Within PW91, a neutral strontium self-interstitial in Zn13Sr (Fm-3c, no. 226) (supercell size: 28 atoms) is found to have a density of states within about 0.4 eV of the Fermi level of 0.246 states/eV per atom.